First-principles data

## Hf2 O8 Si1 Ti1 [Cmm2], -3% biaxial strain in the (001) plane
LDA results
CBM effective mass: 1.58 m_e

## Li8 O8 Si1 Sn1 [Amm2]
MS0 results
CBM effective mass: 0.69 m_e

## Ca8 H8 Se1 Te3 [C2/m]
r2SCAN results
remark: doubtful
CBM effective mass: 0.44 m_e

## Ba1 Bi2 Hf1 O6 [R3], +1.5% shear strain between [0001] and [1-100]
HSE06 results
remark: doubtful
CBM effective mass: 0.98 m_e

## PbZrO3 [R-3], +1.5% uniaxial strain along [0001]
PBEsol results
remark: doubtful: it relaxed to a cell whose proportions differ from the given one's by over 8%
CBM effective mass: 0.97 m_e

## Mg3 S5 Se1 Zn3 [P1], +1.2% uniaxial strain along [100]
PBEsol results
CBM effective mass: 0.20 m_e

## Al4 As4 Ga1 In1 P2 [Cm]
LDA results
remark: doubtful
CBM effective mass: 0.33 m_e

## anatase titanium(IV) oxide
rMS-RPBEl results
CBM effective mass: 0.61 m_e
observed: electron mass 1 m_e (anatase, approximate)

## high-pressure clinoenstatite (magnesium metasilicate) [C2/c]
r2SCAN results
CBM effective mass: 0.42 m_e

## B2 O9 S2 [C2], +1% biaxial strain in the (001) plane
LDA results
CBM effective mass: 1.02 m_e

## scandium orthoniobate [I4₁/amd]
HSE06 results
CBM effective mass: 0.96 m_e

## AlPGeS [P3m1]
HLE16 results
CBM effective mass: 0.50 m_e

## Ga3Al3P4As2 [P3m1]
PBEsol results
CBM effective mass: 0.35 m_e

## O8 Sc1 Se2 Tl1 [P3̄m1]
HSE06 results
CBM effective mass: 0.60 m_e

## Sn1 Te5 Zn4 [Imm2]
PBEsol results
CBM effective mass: 0.73 m_e

## C₂H₆Zn [P2₁/c], at 4 GPa
HSE12 results
CBM effective mass: 0.86 m_e